Calculations on the band of the torsion of CH3 bonded to C (mixed with the skeletal bend at N bonded to two C and Hf; 2 modes per cell) at the reacting site after the step O-H* + Hf(NEtMe)4 → O-Hf(NEtMe)3* + HNEtMe on (2×1)-reconstructed Ge(100) surface with each dimer capped by one OH and one H and all OH on the same side of the row (1.3 nm² cell) with DFT (PBEsol) (remark: not checked against measurements; the product may have lower forms; rough, from few k-points) yield an infrared intensity (per cell, summed over both in-plane directions) of 39 km/mol.
With r2SCAN+rVV10, we obtain for the band of the Si-H stretch of SiH3 bonded to O (the lower in wavenumber of 2 such; one mode per cell) at the reacting site before the step O-SiH3* + H2O → O-SiH2(OH)* + H2 (earlier: SiH3(NiPr2) binds at O-H and loses NiPr2 as HNiPr2) on α-cristobalite SiO2(101) with a single-silanol density of 4.9 nm⁻² (1.6 nm² cell) (remark: not checked against measurements) an infrared intensity (per cell, field normal to the surface) of 0.1 km/mol.
Calculations on the band of the Si-H stretch of SiH bonded to three Si (one mode per cell) at the reacting site after the step AsH3(g) → AsH2* + H* (at the two atoms of one dimer (bare Si and bare Si)) on clean Si(001)-2×1 (2.4 nm² cell) with DFT (PBEsol) (remark: not checked against measurements; the product may have lower forms) yield an infrared intensity (per cell, field normal to the surface) of 10 km/mol.
With HSE06-D3(BJ), we obtain for the band of the symmetric C-H stretch of CH3 bonded to Si (2 modes per cell) at the reacting site after the step N-H* + SiMe3Cl → N-SiMe2Cl* + CH4 on β-Si3N4(0001) with NH2 and NH coverages of 6.0 and 6.0 nm⁻² (1.5 nm² cell) (remark: not checked against measurements; the product may have lower forms) an infrared intensity (per cell, field normal to the surface) of 2.9 km/mol.
With r2SCAN+rVV10, we obtain for the band of the bend of OH bonded to In and Zn (the higher in wavenumber of 2 such; one mode per cell) on amorphous InGaZnO4 with 6.9 OH per nm² (1.2 nm² cell) (remark: not checked against measurements; one small patch, and a learned potential made the glass) an infrared intensity (per cell, field normal to the surface) of 2.7 km/mol.
With DFT (PBEsol), we obtain for the band of the skeletal bend at N bonded to two C and Hf (mixed with the rock of CH3 bonded to C; antisymmetric Hf-N stretch of N bonded to two C and Hf; one mode per cell) at the reacting site after the step N-H* + Hf(NEtMe)4 → N-Hf(NEtMe)3* + HNEtMe on AlN(10-10), with one NH2 on each top Al and one H on each top N (0.9 nm² cell) (remark: not checked against measurements; the product may have lower forms; rough, from few k-points) an infrared intensity (per cell, summed over both in-plane directions) of 42 km/mol.
With DFT (PBEsol), we obtain for the band of the skeletal bend at S bonded to C and three Co (mixed with the Co-S stretch of S bonded to C and three Co; skeletal bend at Co bonded to 9 Co and S; one mode per cell) at the reacting site after the step EtSH → SEt* + H* (EtSH dissociates at a bond to H) on bare Co(0001) (0.8 nm² cell) (remark: not checked against measurements; the product may have lower forms) an infrared intensity (per cell, field normal to the surface) of 0.1 km/mol.
With DFT (PBEsol), we obtain for the band of the skeletal bend at Al bonded to three F and three O (mixed with the symmetric Al-F stretch of F bonded to two Al; motion of the slab's own bonds; one mode per cell) on fluorinated α-Al2O3(0001), with 15.3 bridging F per nm² (1.4 nm² cell) (remark: not checked against measurements; less sure, as it couples to atoms that were held; rough, from few k-points) an infrared intensity (per cell, summed over both in-plane directions) of 0.0 km/mol.
With DFT (PBEsol), we obtain for the band of the Hf-Cl stretch of Cl bonded to Hf (one mode per cell) at the reacting site before the step (O)2HfCl2* + H2O → (O)2HfCl(OH)* + HCl (earlier: HfCl4 binds at O-H and loses Cl as HCl, then the grafted group loses Cl as HCl to another O-H) on hydroxylated monoclinic HfO2(-111), with 2.3 terminal OH and 2.3 bridging OH per nm² (1.3 nm² cell) (remark: not checked against measurements; rough, from few k-points) an infrared intensity (per cell, summed over both in-plane directions) of 31 km/mol.
Calculations on the band of the symmetric Mo-O stretch of O bonded to Mo (one mode per cell) at the reacting site after the step C-H* + MoO2Cl2 → C-MoO2Cl* + HCl on H-terminated diamond(111) (one H per surface C atom) (0.9 nm² cell) with DFT (PBEsol) (remark: not checked against measurements; the product may have lower forms) yield an infrared intensity (per cell, field normal to the surface) of 16 km/mol.